DFT results

At the Boltzmann equation in r²SCAN+rVV10 level, AgMgGaTe3 (space group Cm) shows an off-diagonal fraction κOD/κL at 300 K (BTE, r2SCAN) of 3.11 %, a κ_lat anisotropy (most conductive over least conductive direction) at T = 300 K in r2SCAN with a dispersion correction of 1.5, a lowest directional κL at 300 K (r2SCAN+vdW) of 1.68 W/mK, a mean fractional phonon linewidth ⟨Γ/ω⟩ at T = 300 K from vdW-corrected r²SCAN of 2.6 % and an average lattice thermal conductivity at 300 K from the Boltzmann transport equation with r2SCAN of 1.98 W/mK.
At the DFT-HSE06 level, CuAl2S4 (space group Fd-3m) shows a theoretical band gap of 0.0 eV.
At the Boltzmann equation in the hybrid HSE06 level, CuNiMnO4 (space group Imma) (remark: without scattering by spins, k-mesh untested) shows a max/min LTC anisotropy at 300 K (DFT-HSE06 + BTE) of 2.31, a κL along the lowest-κ direction at 300 K (HSE06, BTE) of 3.78 W/mK and a HSE06 lattice thermal conductivity κ_lat at 300 K, averaged over x, y and z of 5.9 W/mK.
At the DFT-r2SCAN level, Sc3GeN2 (space group P63/mmc) (remark: without scattering by electrons; metallic, and in good metals electrons carry most of the heat; the lattice part leaves out scattering by electrons, so may be too high) shows an electron thermal conductivity ke at 300 K (WF law) of 22.00 W/mK, a lattice contribution to the thermal conductivity along a at 300 K (Boltzmann transport, r2SCAN functional) of 8.21 W/mK, a κL along b at 300 K (r2SCAN, phonon BTE) of 8.21 W/mK, a r2SCAN BTE lattice thermal conductivity along c at 300 K of 5.76 W/mK, a κL (avg., isotopically pure, 300 K, r2SCAN-BTE) of 7.55 W/mK and a κL along the highest-κ direction at 300 K (r2SCAN, BTE) of 8.21 W/mK.
According to r²SCAN+rVV10, the (010) surface of TaW2 (space group Fmmm) has a surface energy γ of 3.6 J m-2.
At the r²SCAN+U with the gap of HSE06, with independent particles level, Na2Cu5Si4O14 (space group P-1) shows an extinction coefficient k of the film at 193 nm of 0.31 and a thin-film refractive index (n) at λ = 193 nm of 1.79.
At the DFT-r2SCAN level, the (001) facet of YZrSn (space group I4/mmm) shows a surface energy γ of 0.8 J m-2.
At the HSE06, with r²SCAN's spin-orbit correction level, LaSeI (space group R-3m) shows a theoretical photodiode band gap of 3.26 eV.
At the DFT-PBEsol level, β-NaFeO2-type magnesium silicon nitride shows an ion-clamped dielectric constant of 4.42, a lowest Γ-point optical vibrational wavenumber of 212 cm⁻¹, a maximum zone-center phonon frequency with LO-TO splitting of 1011 cm⁻¹ and an inverse effective dielectric constant (1/ε∞ − 1/ε_0) of 0.1129.
At the r²SCAN, from the optical spectrum level, Sc3VO (space group P4/mmm) shows a Drude plasma frequency of 1.39 eV.
At the DFT-r2SCAN level, Ti4SiN3 (space group P6_3/mmc) shows a volume per atom of 11 Å3/atom.
At the DFT-HSE06 level, YAgW2O8 (space group C2/m) shows an E_form of -2.3 eV/atom.
According to DFT-HSE06, ferrous thiocyanate (space group C2/m) has a theoretical minimum direct energy gap of 3.04 eV.
At the r²SCAN with independent particles and HSE06's gap level, ScAl(BO3)2 (space group R-3) shows an Abbe no. of 63.7, a polarization anisotropy of the absorption onset of 0.06 eV, a high-frequency dielectric constant ε∞ in the independent-particle approximation of 3.13, a theoretical maximum solar cell efficiency for a film 500 nm thick of 0.0 % and a linear absorption coefficient at a wavelength of 589 nm of 0.00 per μm.
At the DFT-r2SCAN level, NaSb (space group P21/c) shows a compression modulus of 22 GPa.
At the DFT-HSE06 level, pyrochlore Dy2V2O7 shows an E_form of -3.2 eV/atom.
According to DFT-r2SCAN, the (001) facet of Ag2MgSiTeSe3 (space group Cm) (remark: may be polar) has a surface energy γ of 0.8 J m-2.
According to DFT-r2SCAN, Zr3TiN4 (space group R-3m) has a bulk resistivity at room temperature of 21 μΩ cm.
According to strained cells' stresses (r²SCAN+rVV10), Mg2Ga2Te2S3 (space group P-3m1) (temperature: 600, bands: hse06, carriers: holes, doping: 19) has a P-wave modulus (AMSET input) of 67 GPa.
According to DFT-r2SCAN, LiTiIrAl (space group F-43m) has a highest magnetic moment on any atom of 0.37 μ_B, a saturation magnetic polarisation Js of 0.13 T, an absolute spin polarisation at the Fermi level of 1 % and a min(E_non-FM) − EFM of 9 meV per magnetic atom.
At the r²SCAN+U with the gap of G0W0@r²SCAN, with independent particles level, La2ZnNiO6 (space group R-3) (gap: G0W0, wavelength: 365, period: 100, width: 30, height: 150) shows a thin-film refractive index (n) at λ = 365 nm of 1.95 and an extinction coefficient k of the film at 365 nm of 1.77.
At the Boltzmann equation in r²SCAN level, In5As3S3 (space group Pmm2) shows an off-diagonal fraction κOD/κL at 300 K (BTE, r2SCAN) of 1.60 %, a mean fractional phonon linewidth at T = 300 K from r²SCAN Boltzmann transport calculations of 1.79 % and an average lattice thermal conductivity at 300 K (r2SCAN) of 4.96 W/mK.
At the r²SCAN+rVV10 level, YSc3S6 (space group P2_1/m) shows a volume per atom of 20 Å3/atom.
At the r²SCAN+rVV10 level, YSbTe (space group Pnma) shows a net spin moment of 0.0 μB/atom.